Computed values

| Formula | System | Method | Remark | Out-of-plane electric field in the film (negative if it opposes the polarization) [MV/cm] |
|---|---|---|---|---|
| ferroelectric Pca2_1 Hf₀.₅Zr₀.₅O₂(001) film sandwiched between W(110) electrodes under short-circuit conditions | 8 cation planes thick, ordered alloy, bcc W strained to fit the film, abrupt single-domain model, polarization counted from cubic fluorite, with Mg in place of all the outermost cations and 1 O removed for each outermost cation at its top interface, polarized away from the top interface | RPBE on r2SCAN+rVV10 geometries | not checked against measurements; the film became distorted at an interface | -4.3 |
| a shorted capacitor of wurtzite Al0.67Sc0.33N (0001) between Pt(111) electrodes | 8 cation planes thick, ordered alloy with zigzag chains of the rarer cation, fcc Pt strained to fit the film, abrupt single-domain model, with Al in place of the metal of the electrode's first plane at its top interface, polarized toward the top interface | TASK on r2SCAN+rVV10 geometries | not checked against measurements; an electrode reconstructed | -2.7 |
| ferroelectric Pca2_1 HfO₂(111) film sandwiched between Ru(0001) electrodes under short-circuit conditions | 6 cation planes thick, hcp Ru strained to fit the film, abrupt single-domain model, polarization counted from cubic fluorite, with 1/2 O removed for each outermost cation at its top interface, polarized toward the top interface | TASK on r2SCAN+rVV10 geometries | not checked against measurements | -1.3 |
| short-circuited Rh(001)/PbZr₀.₅Ti₀.₅O₃(001)/Rh(001) capacitor with a tetragonal P4mm film | film of 17 cation planes with (Zr,Ti)O₂ termination, ordered alloy, fcc Rh strained to match the film, sharp interfaces with a single domain | LDA on r2SCAN+rVV10 geometries | not checked against measurements; the electrode is strained by up to 6.0%; a band edge may be pinned at the Fermi level | -2.6 |